Calculated properties

Compound & Case & Theory & Remark & log10(k$_{rev}$/s⁻¹) with zero-point energy correction at 125 °C & log10(k$_{rev}$/s⁻¹) with zero-point energy correction at 400 °C \\
\hline
O vacancy near the amorphous Al$_{2}$O$_{3}$/amorphous InGaZn$_{4}$O$_{7}$ interface & 0.7 Å into the amorphous Al2O3 from interface 1, total charge +2, reaction: H in the O vacancy + H on a nearby anion → the vacancy + H2 & HISS + transition-state theory with a kT/h prefactor & one path at one site in one model; the H2 is bound to the site; not checked against measurements & 2.8 & 7.1 \\
N dangling bond (backed by two Si) near the interface of nitrided SiO2 on Si0.75Ge0.25(110) strained to Si & 0.3 Å into the amorphous SiO2 from interface 2, total charge 0, reaction: N• + H2 → N-H + H & r2SCAN+rVV10 + transition-state theory with a kT/h prefactor & one path at one site in one model; the released atom ends up bonded, not free; not checked against measurements & -2.8 & 3.8 \\
O vacancy near the amorphous HfO$_{2}$/amorphous SiO$_{2}$ interface & 0.3 Å into the amorphous HfO2 from interface 1, total charge 0, reaction: the O vacancy + H2 → 2 H on its cations & r2SCAN+rVV10 + transition-state theory with a kT/h prefactor & one path at one site in one model; the H2 is bound to the site; not checked against measurements & -3.5 & 3.4 \\
regular O site near the interface between amorphous In$_{3}$GaZn$_{2}$O$_{8}$ and amorphous Al$_{2}$O$_{3}$ on top of it & 1.4 Å into the amorphous In3GaZn2O8 from interface 2, total charge +1, reaction: O-H → H on another O, sought towards the channel's middle & HISS + transition-state theory with a kT/h prefactor & one path at one site in one model; an end point may not be fully relaxed; may include a change elsewhere in the stack; not checked against measurements & 4.3 & 8.0 \\
C₃-back-bonded Si dangling bond near the polar-face interfaces of nitrided SiO$_{2}$ with 4H-SiC & 0.7 Å into the 4H-SiC from interface 1, the Si face, (0001), of 4H-SiC against nitrided SiO2, total charge 0, reaction: Si• + HF → Si-F + H & RPBE + transition-state theory with a kT/h prefactor & one path at one site in one model; the products have a lower arrangement; not checked against measurements & 2.4 & 6.9 \\
a regular O atom near the interface of HfO2/SiO2 on Si(001) & 1.0 Å into the amorphous SiO2 from interface 1, the upper (001) face of Si against SiO2, total charge +1, reaction: H in a bond of the channel → H on the interface's O & HSE06 + transition-state theory with a kT/h prefactor & one path at one site in one model; not checked against measurements & -0.6 & 5.2 \\
O dangling bond (backed by one Si) near the interface of SiO2 on Si(001) & 3.8 Å into the amorphous SiO2 from interface 1, total charge 0, reaction: O-H + H′2 → O-H′ + HH′ & HISS + transition-state theory with a kT/h prefactor & one path at one site in one model; the same calculation in HSE06 missed its lab check & -25.7 & -9.7 \\
O vacancy near the amorphous HfO$_{2}$/amorphous InGaZn$_{4}$O$_{7}$ interface & 1.8 Å into the amorphous HfO2 from interface 1, total charge +2, reaction: H in the O vacancy + H on a nearby anion → the vacancy + H2 & HSE06 + transition-state theory with a kT/h prefactor & one path at one site in one model; may include a change elsewhere in the stack; not checked against measurements & 2.4 & 6.9 \\